## Mg2Hf3O8 in P4332
r²SCAN0 results
high-frequency relative permittivity: 3.26
lowest optical phonon frequency at Γ: 82 cm⁻¹
highest zone-centre vibrational frequency including the LO shift: 753 cm⁻¹

## Na₂Si₂O₅ (disodium disilicate) in P2₁/c
DFT (r2SCAN) results
high-frequency relative permittivity: 2.26
frequency of the lowest-lying optical mode: 44 cm⁻¹
highest zone-centre vibrational frequency including the LO shift: 1173 cm⁻¹
dielectric factor 1/ε∞ − 1/ε0 in the Fröhlich coupling: 0.242

## Mg(BF₄)₂ (magnesium fluoroborate) in P3̄m1
DFT (r2SCAN) results
high-frequency relative permittivity: 1.78
lowest optical phonon frequency at Γ: 24 cm⁻¹
highest zone-centre vibrational frequency including the LO shift: 1319 cm⁻¹

## AlGaCdSiAs₄ in I4̄
r²SCANh results
high-frequency relative permittivity: 10.13
lowest optical phonon frequency at Γ: 70 cm⁻¹
highest zone-centre vibrational frequency including the LO shift: 399 cm⁻¹

## Ti₂V₃O₁₀ (titanium vanadium oxide) in Pmn2₁
HSE06, on the structure from r²SCAN+U results
high-frequency relative permittivity: 6.71

## TaScSrBaO₆ in I4̄
DFT (r2SCAN) results
high-frequency relative permittivity: 4.43
lowest optical phonon frequency at Γ: 31 cm⁻¹
highest zone-centre vibrational frequency including the LO shift: 828 cm⁻¹
mean infrared-active phonon frequency: 51 cm⁻¹

## Li₂TiS₃ (lithium titanium sulfide) in C2/c
DFT (r2SCAN) results
high-frequency relative permittivity: 9.06
lowest optical phonon frequency at Γ: -32 cm⁻¹
highest zone-centre vibrational frequency including the LO shift: 416 cm⁻¹

## ZnAl₂TiN₄ (zinc aluminum titanium nitride) in Pmn2₁
DFT (r2SCAN) results
high-frequency relative permittivity: 5.60
lowest optical phonon frequency at Γ: 142 cm⁻¹
highest zone-centre vibrational frequency including the LO shift: 873 cm⁻¹
mean infrared-active phonon frequency: 497 cm⁻¹

## CaBe3TeO7 in P63mc
DFT (r2SCAN) results
high-frequency relative permittivity: 3.53
lowest optical phonon frequency at Γ: -131 cm⁻¹
highest zone-centre vibrational frequency including the LO shift: 1013 cm⁻¹

## LiAgTiO3 in R3c
hybrid DFT (HSE06) results
high-frequency relative permittivity: 4.54
lowest optical phonon frequency at Γ: -83 cm⁻¹
highest zone-centre vibrational frequency including the LO shift: 805 cm⁻¹

## LuHgF₅ (lutetium mercury fluoride) in C2/c
PBE0 results
high-frequency relative permittivity: 2.20
lowest optical phonon frequency at Γ: 38 cm⁻¹
highest zone-centre vibrational frequency including the LO shift: 586 cm⁻¹

## SrB₂O₄ (strontium metaborate) in Pbcn
DFT (r2SCAN) results
high-frequency relative permittivity: 2.67

## ZnTeO3 in Pnma
r²SCANh results
high-frequency relative permittivity: 4.64
lowest optical phonon frequency at Γ: -24 cm⁻¹
highest zone-centre vibrational frequency including the LO shift: 762 cm⁻¹

## LiTaO₃ (lithium metatantalate) in R3̄c
r²SCANh results
high-frequency relative permittivity: 4.63
lowest optical phonon frequency at Γ: -175 cm⁻¹
highest zone-centre vibrational frequency including the LO shift: 932 cm⁻¹
experiment: LiTaO3 (R3c): electronic permittivity 4.5 (single crystal, in the basal plane, 300 K, infrared reflectivity fit)

## WMgTbLiN₄ in Pc
DFT (r2SCAN) results
high-frequency relative permittivity: 5.10
lowest optical phonon frequency at Γ: 82 cm⁻¹
highest zone-centre vibrational frequency including the LO shift: 908 cm⁻¹
mean infrared-active phonon frequency: 242 cm⁻¹

## Fe5NbO10 in P-1
HSE06, on the structure from r²SCAN+U results
high-frequency relative permittivity: 5.77